Simulation summary

- nitratine (sodium nitrate) [R-3c]: mBJ (remark: doubtful) mean electron effective mass 5.16 m_e
- tetragonal PbSrTi2O6 [P4mm]: WC (remark: doubtful) mean electron effective mass 0.60 m_e
- ZnBiSbTe4, 2D form: PBEsol mean electron effective mass 0.21 m_e
- orthorhombic InAl3P2As2 [Pmm2], +3% isotropic strain within the (010) plane: WC mean electron effective mass 0.31 m_e
- trigonal InScAlN3 [P3m1]: PBE mean electron effective mass 0.25 m_e
- Ge2SeTe, sheet, +2% biaxial strain in its plane: rev-vdW-DF2 mean electron effective mass 0.23 m_e
- La2YAlO6 [C2/m]: LDA mean electron effective mass 1.20 m_e
- monoclinic InGa3Al2N6 [Cm], -1.5% isotropic strain within the (001) plane: LDA mean electron effective mass 0.23 m_e
- rhombohedral Cs4CdNi3F12 [R-3m], +2.4% isotropic strain within the (0001) plane: r2SCAN (remark: doubtful) mean electron effective mass 6.61 m_e
- GeSnS2Se2, 2D form, uniaxial ε = -1.2% along the shortest lattice translation: r2SCAN mean electron effective mass 0.38 m_e
- cubic SnGe5N8 [F-43m]: GLLB-SC mean electron effective mass 0.16 m_e
- cubic LiAgS [F-43m]: PBE+D3(BJ) mean electron effective mass 0.13 m_e
- monoclinic Cd2Sc2InGaO8 [C2/m], -2% isotropic strain within the (010) plane: SCAN mean electron effective mass 0.27 m_e
- rhombohedral Zr4Pt3NiGe4 [R3m]: optB88-vdW mean electron effective mass 1.29 m_e
- cubic titanium dioxide [Fd-3m], -2.25% biaxial strain in (110), no Poisson relaxation: GLLB-SC mean electron effective mass 1.10 m_e; vs experiment: unstrained TiO2 (anatase, I41/amd): electron mass 1 m_e (single crystal)
- tetragonal SrCa2F6 [I4/mmm]: LDA mean electron effective mass 0.57 m_e
- PbZrO3 [Amm2]: PBE mean electron effective mass 0.36 m_e
- cubic Na3AsSe3 [P213]: mBJ mean electron effective mass 2.25 m_e
- rhombohedral Na2TaNbO6 [R-3]: r2SCAN (remark: doubtful) mean electron effective mass 0.51 m_e
- BeCd2Se2Te [P3m1]: PBEsol mean electron effective mass 0.10 m_e
- Li2BiNbO6 [Amm2], +1.5% uniaxial strain along [010]: PBE (remark: doubtful) mean electron effective mass 0.65 m_e
- PtSSe, 2D form: GLLB-SC (remark: doubtful) mean electron effective mass 0.46 m_e
- orthorhombic antimony selenoiodide [Pnma], +1% strain applied along the [100] axis: PBEsol+D3(BJ) mean electron effective mass 0.25 m_e
- tetragonal Cu2AlGaS4 [I-4], -1% isotropic strain within the (001) plane: PBE+D3 mean electron effective mass 0.18 m_e